Calculated properties

* ScMo3Fe8 [P3m1], Ti substituting for Mo (next to 12 Fe and 4 Mo), 1 in 9: r2SCAN (remark: doubtful) D(E) averaged from about 0.4 eV below to about 0.4 eV above EF 0.828 states/eV per atom, spin polarization near EF 19.41 %, cell spin magnetic moment 55.44 Bohr magnetons, max. atomic spin moment ms 2.727 Bohr magnetons
* CuCr2O4 [Fd-3m], neutral H interstitial, 28-atom cell: r2SCAN D(E) averaged from about 0.4 eV below to about 0.4 eV above EF 0.386 states/eV per atom, spin polarization near EF 99.39 %, cell spin magnetic moment 21 Bohr magnetons, max. atomic spin moment ms 2.496 Bohr magnetons
* TiCo4Ni4 [I4/mmm]: r2SCAN (remark: doubtful) D(E) averaged from about 0.4 eV below to about 0.4 eV above EF 0.925 states/eV per atom, spin polarization near EF -68.30 %, max. atomic spin moment ms 1.704 Bohr magnetons
* TiAg₃Zn₁₂ [#123], substitutional indium on the silver site (site 1 of 2), 1 out of 6: HSE06 D(E) averaged from about 0.4 eV below to about 0.4 eV above EF 0.292 states/eV per atom
* MnCu₂O₅ [#12], neutral copper vacancy (4-fold site), 32-atom supercell: PBEsol D(E) averaged from about 0.4 eV below to about 0.4 eV above EF 0.466 states/eV per atom, spin polarization near EF -15.02 %, cell spin magnetic moment 1.972 Bohr magnetons, max. atomic spin moment ms 0.281 Bohr magnetons
* MgYPt₂P₂ [#194]: optB88-vdW D(E) averaged from about 0.4 eV below to about 0.4 eV above EF 0.363 states/eV per atom
* BaZnSi [#194]: LDA D(E) averaged from about 0.4 eV below to about 0.4 eV above EF 0.445 states/eV per atom
* Ti₂CoAl₂ [#107], neutral aluminum vacancy (4-fold site), 25-atom supercell: vdW-DF3-opt1 D(E) averaged from about 0.4 eV below to about 0.4 eV above EF 0.889 states/eV per atom